Computed values

Within SevenNet-l3i5 (machine-learned potential), HfZr4O10 (I4/m) is found to have a ΔE_f of -3.31 eV atom⁻¹. SnGe7Si4 (P3m1) was studied in GFN1-xTB (tight binding), where its average volume per atom equals 24.1 Å³/atom. Within LDA (VWN), CoCu2 (P-3m1) is found to have a total magnetic moment per atom of 0.48 μB per atom. Within PET-OMAD-S (machine-learned potential), SnSb (P4/mmm) (-0.75% uniaxial strain parallel to [110]) is found to have an energy difference ΔE with respect to the unstrained lattice of 0.190 meV per atom and a uniaxial stress (+ tensile, − compressive) of -0.298 GPa. MnFePt6 (Fm-3m) (in the MnFeNi6 lattice) was studied in PBE, where its average nearest-neighbor distance ⟨d_NN⟩ equals 2.515 angstrom and its average of the 12 shortest interatomic distances from the Pt site equals 2.515 angstrom. Within PET-OMat-S (machine-learned potential), ordered Mg0.75Zn0.25Se (Pm-3m) (remark: without LO-TO splitting) is found to have a highest-frequency Γ mode without LO–TO splitting of 212 cm-1. ZnIn2TiN4 (P-6m2) was studied in PBEsol, where its average volume per atom equals 13.1 Å³/atom. Within PBEsol, Hf2ZrTiO8 (Pm) (-0.8% biaxial strain in the (001) plane) is found to have an orientationally averaged effective hole mass (harmonic average) of 1.458 mₑ, an energy difference ΔE with respect to the unstrained lattice of 1.245 meV per atom and a mean biaxial stress (tension positive) of -2.046 GPa.